[r2SCAN+rVV10] Mo(110) bearing 5.4 terrace Cl per nm², etch step *MoOCl2 + *Cl → MoOCl3(g) (the Mo is an adatom, and takes Cl from the terrace), 1.12 nm² slab cell (remark: not checked against measurements; a structure isn't fully relaxed): reaction energy excluding product desorption = 0.22 eV
[LAK + Landauer transport] substitutional Ni on Si sites at the Σ11 (113)[1-10] STGB in fluorite CoSi2, areal solute density 2.13 atoms/nm² (remark: the same calculation in r2SCAN missed its lab check on pure metals' clean boundaries; may not be converged): segregation-induced change in GB specific resistance = -0.57 fΩ m², specific resistance = 1.50 fΩ m², mean electron reflectivity = 54.3 %, G/A (Landauer) = 0.3634 ×10¹⁵ S/m²
[DD-PBE0 on HSE06 geometries] beta-Ga2O3 in C2/m, interstitial O next to interstitial O, charge +1, spin 1/2, about C1 symmetry, nucleus: O with 1 O at 1.31 Å and 1 Ga at 2.02 Å, part of the defect and with the most spin (remark: this charge is never the stable one): isotropic hyperfine interaction with the oxygen-17 nucleus = -48.8 MHz, electron–nuclear dipolar coupling constant T for ¹⁷O (A∥ = A_iso + 2T) = -95.9 MHz, quadrupolar coupling constant χ of oxygen-17 = 15.2 MHz, N↑ − N↓ in the atom's Voronoi cell = 0.533 electrons
[DFT (r2SCAN)] amorphous InGaZnO4 of low density (4.75 g/cm³), O atom (bonded to 1 In and 2 Ga; 3.17 Å from the defect) at interstitial H (charge +1; as a hydroxyl; nearest metals Ga at 2.5 Å, Ga at 2.7 Å, In at 2.8 Å, Ga at 3.3 Å and Ga at 3.9 Å) (remark: not checked against measurements; a learned potential made the glass; includes a lasting rearrangement of the glass; without the cell's charged background, about 0.2 eV higher per unit of positive charge; with the core hole its sign may differ): initial-state O 1s core-level shift (CLS) from the mean O binding energy in the defect-free film = 1.02 eV, initial-state chemical shift of the O 1s XPS binding energy from the same atom's defect-free value = 0.53 eV
[transition-state theory on optB88-vdW//r2SCAN+rVV10 (no better than guessing on published processes)] clean (111) surface of copper in comparison with amorphous SiO2 bearing 4.1 OH per square nanometer, initial uptake of pentakis(dimethylamido)tantalum after the inhibitor acetic acid (100 Pa; a full layer wherever it stays), precursor partial pressure 10 Pa (remark: r2SCAN+rVV10 missed its lab check on sticking probabilities; first steps on ideal surfaces, not a film's selectivity; one patch of a glass that a learned potential made; the limits are for a further step that takes 1 s or no time; the slab has a lower form; this approach missed its lab check on selectivity; uptake on Cu(111) is rough): lower bound on log10(r_uptake on Cu(111) / r_uptake on SiO2) at 150 °C = -14.2, upper estimate of log10 of the uptake rate on Cu(111) relative to SiO2 at 150 °C = -5.0
[DFT (r2SCAN)] ZB InP, vacancy on P's site, net charge +1 e (remark: a lower structure may have been missed; this charge state may not be the stable one): indium–vacancy separation for the 2 closest indium atoms = 2.16 Å, distance from the vacancy site to the 3rd–4th closest In atoms = 2.93 Å
[r2SCAN+rVV10] orthorhombic Pbcn Hf0.5Zr0.5O2, lattice-matched to the polar phase's (001) plane under -2% biaxial strain, own minimum-energy orientation, cation disorder from a single Hf16Zr16O64 SQS (remark: not checked against measurements): total energy relative to the ferroelectric orthorhombic (Pca2_1) film = 51.8 meV per formula unit
[DFT (r2SCAN)] coincidence interface of Ir(111) with Ta-terminated WC-type TaN(0001), periodic interface cell with 16:13 surface cells, 13.9° between the lattices, TaN strain 2.7% × 2.7% (remark: not checked against measurements; an idealized interface; its electronic or magnetic state is unsure): W_cl inside Ir (interfacial Ir layer stays attached) = 3.76 J/m^2
[DFT (r2SCAN)] amorphous 1:1:4 indium-gallium-zinc oxide, In atom (bonded to 5 O; 2.57 Å from the defect) at interstitial H (charge +1; as a hydroxyl; nearest metals Zn at 2.5 Å, In at 2.6 Å, Ga at 2.7 Å, In at 2.8 Å and Zn at 2.9 Å) (remark: not checked against measurements; a learned potential made the glass; without the cell's charged background, about 0.2 eV higher per unit of positive charge; with the core hole its sign may differ): initial-state In 1s core-level shift (CLS) from the mean In binding energy in the defect-free film = -0.03 eV, initial-state chemical shift of the In 1s XPS binding energy from the same atom's defect-free value = -0.11 eV
[ωB97X-D3(BJ)] gaseous BCl2(O2CH), name: dichloro(formato)borane: B–Cl distance (center to ligand) = 1.745 Å, shortest center-to-ligand B-O distance = 1.368 Å, max. central atom-ligand distance d(B-O) = 2.924 Å, Cl–B–Cl interatomic angle = 120 °, smallest ∠(Cl–B–O) = 81 °, widest angle at boron between B–Cl and B–O bonds = 150 °
[r2SCAN ΔSCF on r2SCAN+rVV10 geometries] bare RuAl(110), Si atom (bonded to 2 H and 2 I) of intact adsorbed SiH2I2, coverage 1.00 per nm² (remark: its lab check passed, but had no case like this; at best metastable, as a reacted form is lower): Si 2p3/2 core-electron binding energy (CEBE) from E_F on a scale anchored to one measured line = 101.15 eV
[rev-vdW-DF2] Ge substituting for one Si atom in the top layer of the Co/Si-terminated CoSi(100) surface: Ge height above the topmost atoms of the clean surface = 0.22 Å, off-center displacement of Ge = 0.22 Å, shortest Ge–Co distance = 2.39 Å, shortest Ge–Si distance = 2.75 Å, Ge Bader charge = 0.09 e, maximum relaxation distance of any host atom = 0.04 Å